Computed values

| compound | case | method | remark | result |
|---|---|---|---|---|
| p(2×2) asymmetric-dimer reconstruction of clean Si(100) | Cl atom (bonded to Si of the surface) of reacted SiHCl3 (split into Cl2HSi (on Si) and Cl (on Si)), at a coverage of 0.85/nm² | r²SCAN+rVV10 | other products may be lower | bond length Cl-Si (to the surface) 2.08 Å; height above the adsorbate-free surface's top heavy atom 1.6 Å |
| bare amorphous InGaZnO4 | Cl atom (in Cl3Si; bonded to Si; one of 2 alike) of reacted SiCl4 (split into Cl3Si (on O and Zn) and Cl (on Ga)), coverage 0.86 per nm² | r²SCAN+rVV10 | one small patch, and a learned potential made the glass; other products may be lower | bond length Cl-Si 2.01 Å; height above the adsorbate-free surface's top heavy atom 0.7 Å |
| clean Cu(111) | Cl atom (in ClH2Si; bonded to Si) of the adsorbed product of the step SiH2Cl2 → SiH2Cl* + Cl*, at a coverage of 1.14/nm² | r²SCAN+rVV10 | the product may have lower forms | bond length Cl-Si 2.12 Å; height above the adsorbate-free surface's top heavy atom 2.8 Å |
| gaseous chlorosilane (SiH3Cl) | Cl atom (bonded to Si), free molecule | r²SCAN+rVV10 | - | bond length Cl-Si 2.05 Å |